Calculated properties

LiMn2P3O11 (C2) by Boltzmann equation in r2SCAN -> mean width of the phonons, as a share of their frequency, at 300 K by the Boltzmann equation in r2SCAN 12.51 %
Sn2Ba3 (P4/mbm), temperature: 300 by Boltzmann equation in r2SCAN -> mean width of the phonons, as a share of their frequency, at 300 K by the Boltzmann equation in r2SCAN 2.11 %, share of the lattice thermal conductivity that is tunnelling between modes at 300 K by the Boltzmann equation in r2SCAN 8.12 %
ordered InSb0.125As0.875 (F-43m) by Boltzmann equation in r2SCAN -> mean width of the phonons, as a share of their frequency, at 300 K by the Boltzmann equation in r2SCAN 1.07 %
Sr2F5 (R3m), temperature: 300 by Boltzmann equation in r2SCAN -> mean width of the phonons, as a share of their frequency, at 300 K by the Boltzmann equation in r2SCAN 21.35 %